{"compound": "a shorted capacitor of tetragonal (P4mm) PbTiO3 (001) between SrO-ended SrRuO3(001) electrodes", "system": "17 cation planes thick, ending in TiO2, cubic perovskite SrRuO3 strained to fit the film, abrupt single-domain model, at the interface that the polarization points away from", "method": "r2SCAN+rVV10", "remark": "not checked against measurements", "areal density of contacts from the film's Ti to the electrode's Sr [per nm²]": 26.6, "shortest length of contacts from the film's Ti to the electrode's Sr [Å]": 3.36, "mean length of contacts from the film's Ti to the electrode's Sr [Å]": 3.36, "areal density of contacts from the film's Pb to the electrode's Sr [per nm²]": 6.6, "shortest length of contacts from the film's Pb to the electrode's Sr [Å]": 3.98, "mean length of contacts from the film's Pb to the electrode's Sr [Å]": 3.98}